DFT results

(dimethylamino)trimethylsilane adsorbed on SiOCH, modeled as methylated amorphous SiO2 with 2.8 Si-CH3 and 1.4 OH per nm² (surface cell area 1.45 nm²) was studied in r2SCAN+rVV10 (remark: one patch of a glass that a learned potential made; the slab may have a lower form), where its shortest distance from the molecule's N to the surface's H equals 1.68 Å and its net Bader charge of the adsorbed molecule equals 0.08 e.
Within r2SCAN (VASP), interstitial B atom at an intrinsic stacking fault (ISF) on (111) in cubic Au (Fm-3m) is found to have a Bader charge of B (on the lowest site in the fault) of 0.4 e, a shortest B-Au distance (on the lowest site in the fault) of 2.184 Å, a Bader charge of B (far from the fault) of 0.5 e, a shortest B-Au distance (far from the fault) of 2.173 Å and a relaxation volume (far from the fault) of 10.9 Å³.
Al-doped polar orthorhombic ZrO2 (Pca2₁) with Al on 6.25% of cation sites and charge-compensating vacancies on 1.56% of O sites (in-plane lattice fixed to the polar phase's (001) plane at +1% biaxial strain, most stable orientation of this phase, one Zr30Al2O63 special quasirandom structure) was studied in r2SCAN+rVV10, where its volume per cation site equals 33.93 Å³ and its mean in-plane stress (positive if tensile) equals 2.5 GPa.
the reaction Si2H6* + Br* → SiH3SiH2* + HBr* on Si-terminated C54-TiSi2(111) precovered with 8.8 Br per nm² (1.36 nm² cell) was studied in RPBE//rev-vdW-DF2 (remark: not checked against measurements; the surface itself rearranges; an adsorbed state may be short-lived; the layer rearranges into a higher form than its reference, and a lower one may exist; the layer has a lower arrangement that the search missed; the search may have missed a lower arrangement of the layer; may include a further rebuilding of the surface; the layer is metastable), where its reaction energy (each species adsorbed separately) equals 1.49 eV.
An O atom (bonded to 1 In and 3 Zn; 3.46 Å from the defect) at an O vacancy holding two H (charge +2; as one H on metal and a hydroxyl; the missing O was bonded to 2 In and 2 Zn; nearest metals Zn at 1.8 Å, In at 2.1 Å, In at 2.4 Å, Zn at 3.0 Å and Ga at 3.4 Å) in amorphous 1:1:2 indium-gallium-zinc oxide was studied in DFT-r2SCAN (remark: such values missed their lab check; a learned potential made the glass), where its quadrupole coupling C_Q of ¹⁷O equals 2.34 MHz and its field-gradient asymmetry η equals 0.79.
A surface Al atom (bonded to 3 N, and to O of the adsorbate; 0.1 Å above the adsorbate-free surface's top heavy atom) beside reacted iPrOH (split into C3H7O (on Al) and H (on N)) on pristine AlN(10-10) (surface coverage 1.08 nm⁻²) was studied in HSE06 ΔSCF on r2SCAN+rVV10 geometries (remark: its lab check passed, but had no case like this; its calibration, in a metal, may not carry over; other products may be lower), where its core-level Al 2p3/2 binding energy (from the vacuum level of the adsorbate-free surface, calibrated to one measured line) equals 77.78 eV.
Within DFT-r2SCAN, a Ga atom (with a share of the trapped electrons; neighbours O at 1.88, 1.89, 1.96 and 2.02 Å; nearest metal In at 2.63 Å; 1.99 Å from the defect) at an O vacancy (charge 0; the missing O was bonded to 1 In and 2 Ga; nearest metals In at 1.4 Å, Ga at 2.0 Å, Ga at 2.5 Å, Zn at 3.5 Å and Ga at 3.5 Å) in amorphous 2:3:1 indium-gallium-zinc oxide (remark: such values missed their lab check; a learned potential made the glass; the sign means little, as η is near 1) is found to have a quadrupole coupling C_Q of ⁷¹Ga of 10.8 MHz and a field-gradient asymmetry η of 0.96.
Within HISS, interstitial H in a non-crystalline In-Ga-Zn mixed oxide (In:Ga:Zn = 1:1:4 by moles of metal) (156-atom supercell, sample 1) (remark: a learned potential made the glass; not checked against measurements) is found to have a transition level below conduction band (+1/-1, between each charge's most stable site, counting only the hydride at -1) of -0.52 eV and a transition level below conduction band (+1/-1, between each charge's most stable site) of -0.25 eV.
The etch reaction ZnF2(s) + 2 HCl(g) → ZnCl2(g) + 2 HF(g) of ZnF2 in its bulk form (P42/mnm) was studied in rev-vdW-DF2//r2SCAN+rVV10 (remark: only r2SCAN+rVV10 has a lab check's verdict), where its overall reaction energy per atom removed equals 0.96 eV.
Within RPBE ΔSCF on r2SCAN+rVV10 geometries, a surface Ir atom (bonded to 9 Ir, and to N of the adsorbate; 0.2 Å above the adsorbate-free surface's top heavy atom) beside reacted N2O (split into N2 (on Ir) and O (on Ir)) on bare (111)-oriented iridium surface (surface coverage 0.98 nm⁻²) (remark: other products may be lower) is found to have a core-level Ir 4f7/2 binding energy (from the Fermi level, calibrated to one measured line) of 60.88 eV and a core-level Ir 4f7/2 binding-energy shift (relative to the substrate's own line) of 0.07 eV.
An O atom (bonded to 1 In and 2 Ga; 3.28 Å from the defect) at interstitial H (charge +1; as a hydroxyl; nearest metals Ga at 2.3 Å, Zn at 2.5 Å, Zn at 2.7 Å, In at 2.8 Å and In at 3.5 Å) in amorphous phase of InGaZnO4 (270 K/ps quench) was studied in DFT-r2SCAN (remark: not checked against measurements; a learned potential made the glass; includes a lasting rearrangement of the glass; without the cell's charged background, about 0.2 eV higher per unit of positive charge; with the core hole its sign may differ), where its initial-state O 1s binding-energy shift (relative to its element's mean in the defect-free film) equals -0.19 eV and its initial-state O 1s binding-energy shift (relative to the same atom without the defect) equals 0.04 eV.
an isolated pair of neutral Sr and Hg atoms (lowest electronic state found, spin-unrestricted) was studied in scalar-relativistic LDA (remark: unlike r2SCAN's), where its net number of unpaired spins (2.4 Å apart) equals 0.00.
an excess Ge atom in non-crystalline Si3N4 (q = +2, midgap Fermi level, mean over the most stable site in each supercell) was studied in DFT-r2SCAN (remark: not checked against measurements; a learned potential made the glass; the guest binds to a flaw of the glass in some cells), where its solution energy (against bulk Ge) equals 3.02 eV and its solution energy (against a free Ge atom) equals -0.86 eV.
Within scalar-relativistic CCSD(T), a single gas-phase pair of neutral Cl and Xe atoms (energies in the center-of-mass system, collision at zero impact parameter, lowest state found) (remark: not checked against measurements) is found to have a distance of closest approach (at 1 eV) of 2.358 Å, a distance of closest approach (at 3 eV) of 2.099 Å, a distance of closest approach (at 10 eV) of 1.781 Å, a distance of closest approach (at 30 eV) of 1.475 Å, a distance of closest approach (at 100 eV) of 1.157 Å and a distance of closest approach (at 300 eV) of 0.859 Å.
the gas-phase dissociation GeH3(NiPr2)⁺ → GeH2(NiPr2) + H⁺ was studied in ωB97M-V//ωB97X-D3(BJ) (remark: not checked against measurements), where its dissociation energy at 0 K equals 9.42 eV.
wurtzite-type GaN with strontium substituted on 4.17% and tin on 4.17% of the cation sites (zero pressure, one Ga44Sr2Sn2N48 SQS, single-domain state) was studied in DFT (LDA) (remark: the same calculation in r2SCAN+rVV10 missed its lab check), where its piezoelectric constant d33 equals 3.4 pm/V, its piezoelectric constant d31 equals -1.8 pm/V, its piezoelectric constant d15 equals -4.1 pm/V and its piezoelectric constant d33,f of a clamped film (along c) equals 2.41 pm/V.